According to ωB97X-D3(BJ), gaseous SbMe2(OiPr) (name: isopropoxodimethylantimony) has a distance from central Sb to ligand C of 2.135 angstrom, a R_Sb–O of 1.971 angstrom, a θ_C-Sb-C of 94 °, a smallest angle between Sb–C and Sb–O bonds at the same Sb atom of 92 ° and a θ_max(C–Sb–O) of 96 °.